Calculated properties

Crystal, Symmetry, Functional, Remark, Energy of mixing from CaCoC and CaCoB in the P4/nmm structure [meV/atom]
B1 C3 Ca4 Co4, "I4mm, tetragonal", OFR2, doubtful: it includes the strain energy of another functional's geometry, 4.638
B3 C1 Ca4 Co4, "I4mm, tetragonal", OFR2, doubtful: it includes the strain energy of another functional's geometry, 2.512